{"compound": "HfSiO4", "space_group": "I41/amd", "system": "F on O's site next to interstitial H, charge -1, spin 1/2, about C1 symmetry, nucleus: O with 1 Si at 1.61 Å and 2 Hf at 2.20 Å, 2.2 Å from the atom with the most spin", "method": "PBEsol on HSE06 geometries", "remark": "this charge is never the stable one", "a_iso(¹⁷O) [MHz]": 1.49, "¹⁷O anisotropic hfi parameter (A∥ − a)/2 [MHz]": -1.16, "Voronoi atomic spin population ρ [electrons]": 0.032}
{"compound": "clean Si0.75Ge0.25(001)-(2×1) surface", "system": "band of the rock of PH2 bonded to Si (one mode per cell) at the reacting site after the step PH3(g) → PH2* + H* (at the two atoms of one dimer (bare Si and bare Si)), 2.4 nm² cell", "method": "GGA-PBEsol", "remark": "not checked against measurements; the product may have lower forms; rough, from few k-points", "per-cell infrared absorption intensity summed over x and y in the surface plane [km/mol]": 53}
{"compound": "C", "space_group": "Fd-3m", "system": "substitutional O on the C site at the interstitial-type Frank partial dislocation, Burgers vector 1/3⟨111⟩, line along ⟨110⟩, fault plane (111), core structure: 5/7 ring, with every atom fourfold, one defect per 10.1 Å of line", "method": "r²SCAN", "O nearest-neighbour distance at the dislocation core (q = 0) [Å]": 1.38, "Löwdin atomic charge of O at the dislocation core (defect charge state 0) [e]": -0.28, "distance of the lowest-energy site from the dislocation core centre, charge state 0 [Å]": 1.9, "excess Voronoi volume of its most stable site in the clean dislocation core, for charge state 0 [%]": 11.5}
{"compound": "amorphous In-Ga oxide (In:Ga = 1:1)", "system": "Ga atom (bonded to 4 O; 3.04 Å from the defect) at an O vacancy (charge +2; the missing O was bonded to 2 In and 1 Ga; nearest metals In at 2.1 Å, In at 2.7 Å, Ga at 3.0 Å, Ga at 3.0 Å and Ga at 3.2 Å)", "method": "HSE06 on r2SCAN geometries", "remark": "such values missed their lab check; a learned potential made the glass; includes a lasting rearrangement of the glass", "C_Q(⁷¹Ga) [MHz]": -15.6}
{"compound": "B out-diffusion at the Cu(100) surface", "system": "1.7 B atoms/nm², from its most stable site up to 2.15 Å deep to that on the surface", "method": "rev-vdW-DF2 + harmonic transition-state theory", "remark": "not checked against measurements; a host atom moved far off its site; metastable, as a structure with a displaced host atom lies lower", "log₁₀[k(200 °C)/s⁻¹]": 11.2, "log₁₀[k(300 °C)/s⁻¹]": 11.5, "log₁₀[k(400 °C)/s⁻¹]": 11.7}
{"compound": "c-Si", "system": "Li interstitial next to a substitutional Au impurity, in its lowest form at each charge", "method": "HSE", "remark": "the spin is unsure", "relaxation volume ΔV_rel of the 0 charge state [Å3]": 8.9, "dE_f/dε for biaxial strain in the (001) plane, tension positive, q = 0 [meV/%]": -69, "strain derivative of the defect formation energy for uniaxial stress along [110] (tensile strain positive), charge state 0, minimum over defect orientations [meV/%]": -61, "highest slope of formation energy vs. tensile strain among defect orientations, uniaxial stress along [110], charge 0 [meV/%]": -3}
{"compound": "the reactant complex of the gas-phase ligand exchange TaH3F2 + BH3 → TaH4F + BH2F", "system": "singlet", "method": "PW6B95-D3(BJ)//ωB97X-D3(BJ)", "remark": "not checked against measurements", "enthalpy minus the summed enthalpies of the isolated reactants, all at 298 K [kJ mol⁻¹]": -197.6}
{"compound": "clean Mo(110)", "system": "band of the skeletal bend at CH bonded to two C and two Mo (the lower in wavenumber of 2 such; 2 modes per cell) at the reacting site before the step C5H5* → C5H4* + H* (earlier: Cp is adsorbed alone), 1.1 nm² cell", "method": "rev-vdW-DF2", "remark": "such values missed their lab check in r2SCAN+rVV10", "harmonic freq. (intensity-weighted avg.) [cm⁻¹]": 547}
{"compound": "monolayer Ga2S2Se in the α-In2Se3 structure with atomic sequence S–Ga–S–Ga–Se from bottom to top", "system": "the polar form is the one with its fourfold metal below, in the reversed form with its fourfold metal above, on the polar form's lattice", "method": "r²SCAN", "remark": "not checked against measurements", "total energy referenced to the polar state [meV per 5-atom cell]": 28.00, "ΔV (vacuum above minus vacuum below) [V]": 1.690}
{"compound": "gaseous SnH2(CO)", "system": "name: carbonyldihydridotin", "method": "B2GP-PLYP-D3(BJ)//ωB97X-D3(BJ)", "remark": "not checked against measurements", "electron affinity (adiabatic, anion in loosely held pieces) [eV]": 0.74, "anion vertical detachment energy (anion consists of loosely bound fragments) [eV]": 1.18}
{"compound": "antipolar orthorhombic ZrO2 (Pbca) with 6.25% of the cations replaced by Y and 3.12% of the anions by H", "system": "stress-free, one quasi-random Zr30Y2O62H2 cell", "method": "r²SCAN", "remark": "not checked against measurements", "smallest of the three pseudocubic lattice parameters [Å]": 5.058, "middle pseudocubic lattice parameter [Å]": 5.118, "longest pseudocubic lattice parameter [Å]": 5.278}
{"compound": "InGaZnO4 (R3m) doped with zirconium to 4.9×10²⁰ atoms/cm³ (4% of the zinc sites)", "system": "crystal with Ga and Zn in separate layers, periodic array of neutral dopants, at the undoped r2SCAN lattice, no spin-orbit coupling", "method": "r²SCAN", "remark": "not checked against measurements", "mean energy of the Zr d level in the conduction band relative to the VBM [eV]": 4.59, "lower edge of the Zr d level in the conduction band relative to the VBM [eV]": 4.53, "energy above the valence band edge of the top of the Zr d level in the conduction band [eV]": 4.65, "Zr d-level occupancy (level in the CB) [%]": 0.0, "weight on the Zr site of the Zr d level in the CB [%]": 61}
{"compound": "NbN", "space_group": "Fm-3m", "system": "in shear on (110) along [001], other stresses relaxed", "method": "r²SCAN", "remark": "this method missed its lab check; in r2SCAN the structure is unstable, or nearly so, even before it's strained; another distortion may set in much earlier; earlier instabilities weren't tested; the crystal gives way abruptly", "ideal shear strength (first maximum of the true stress) [GPa]": 61.4}
{"compound": "non-crystalline In-Zn oxide of metal composition In:Zn = 1:5", "system": "Zn atom (bonded to 4 O; 2.85 Å from the defect) at an O vacancy (charge 0; the missing O was bonded to 2 In and 2 Zn; nearest metals Zn at 1.7 Å, In at 1.9 Å, In at 2.3 Å, Zn at 2.3 Å and Zn at 2.9 Å)", "method": "HSE06 on r2SCAN geometries", "remark": "such values missed their lab check; a learned potential made the glass; it may ionize in a larger cell", "QCC C_Q for Zn-67 [MHz]": -16.9}
{"compound": "monolayer MoSe2", "system": "etch step F2(g) → 2 F (together on 1 Se) (F2 breaking its F-F bond), 1.51 nm² cell", "method": "RPBE//r2SCAN+rVV10", "remark": "not checked against measurements", "reaction energy from separated reactants to product [eV]": -1.53}
{"compound": "CH3CH2I(ads) on PF3-precovered Ru(0001) with a PF3 areal density of 2.9 × 10^14 cm⁻²", "system": "1.02 nm² cell", "method": "RPBE//rev-vdW-DF2", "remark": "the same calculation in rev-vdW-DF2 missed its lab check on clean surfaces", "E_ads (negative if bound) [eV]": -0.36, "ΔE_ads relative to the clean surface (positive = weaker adsorption) [eV]": 0.09}
{"compound": "cluster of 5 Nb atoms on Pt(111)", "system": "lowest form found, unreacted with the surface", "method": "RPBE", "remark": "the same calculation in r2SCAN+rVV10 missed its lab check", "energy released per atom when isolated adatoms aggregate into the cluster (positive if exothermic) [eV]": -0.47, "adatom detachment energy (one atom, final state an isolated adatom) [eV]": -0.50, "energy per atom above the bulk-metal reference [eV]": 0.33, "cohesive energy per atom of the adsorbed cluster, including its bonding to the surface, vs. free atoms (positive = bound) [eV]": 6.06, "fragmentation energy into adsorbed clusters of 3 and 2 atoms [eV]": 0.02}
{"compound": "Al(CH3CH(CH2)CH3)F2/RuAl(110) (Al/Ru-terminated)", "method": "optB88-vdW//rev-vdW-DF2", "remark": "the same calculation in rev-vdW-DF2 missed its lab check", "E_ads (negative if bound) [eV]": -1.90, "formation energy taking Al(s), CH4(g), HF(g) and H2(g) as the reference states [eV]": -2.32}
{"compound": "pristine monoclinic ZrO2(-111)", "system": "Hf atom (in C4H12HfN2; bonded to 2 N, and to 3 O of the surface) of the adsorbed product of the step Hf(NMe2)3* → Hf(NMe2)2* + NMe2* (earlier: Hf(NMe2)4 dissociates at its bond to NMe2), coverage 0.75 per nm²", "method": "PBEsol ΔSCF on r2SCAN+rVV10 geometries", "remark": "its lab check passed, but had no case like this; its calibration, in a metal, may not carry over; the product may have lower forms; less sure for a transition metal in a compound", "Hf 4f7/2 BE (vs. E_vac of the adsorbate-free surface, one-point calibration to experiment) [eV]": 21.39}
{"compound": "gas-phase oxidative addition of SiHCl3 to RhCl(CO) to form RhH(SiCl3)Cl(CO)", "method": "ωB97M-V//ωB97X-D3(BJ)", "remark": "this method missed its lab check on activation energies", "ΔHTS (T = 298 K, triplet, step 2/2, rel. to separated reactants) [kJ mol⁻¹]": 68.4}
{"compound": "InAlP2 in the P-4m2 structure with 12.5% Si occupancy of the In sublattice (1.4×10²¹ cm⁻³)", "system": "ordered alloy, periodic array of neutral dopants, at the undoped r2SCAN lattice, no spin-orbit coupling", "method": "LAK on r2SCAN geometries", "remark": "not checked against measurements; the Fermi level is uncertain; the sampled k-points may miss some valleys", "height of the Fermi level above the conduction band bottom [eV]": 0.339}
{"compound": "Mo hopping along the coincidence-site interface of Ir(111) with Si-terminated cubic 3C-SiC(111)", "system": "matched at 4:3 surface cells, rotated by 30°, SiC strained by 1.9% and 1.9%", "method": "RPBE", "remark": "the same calculation in r2SCAN missed its lab check; an idealized interface", "Q ∥ [-101] (incl. any defect formation) [eV]": 3.96, "Q ∥ [1-21] (incl. any defect formation) [eV]": 3.96, "activation energy in the easiest direction minus the bulk value [eV]": -0.42, "activation enthalpy of s·δ·Dgb relative to volume diffusion, lowest-energy direction [eV]": -0.47}
{"compound": "the gas-phase ligand exchange SiHCl3 + GeH4 → SiH2Cl2 + GeH3Cl", "method": "PBE0-D3(BJ)//ωB97X-D3(BJ)", "remark": "not checked against measurements", "ΔrH(298 K) [kJ mol⁻¹]": 28.1}
{"compound": "non-crystalline In-Zn oxide of metal composition In:Zn = 1:1", "system": "O atom (bonded to 2 In and 2 Zn at 2.01 to 2.36 Å), defect-free, quenched sample 5", "method": "LAK on r2SCAN geometries", "remark": "such values missed their lab check; a learned potential made the glass", "C_Q(¹⁷O) [MHz]": 2.04}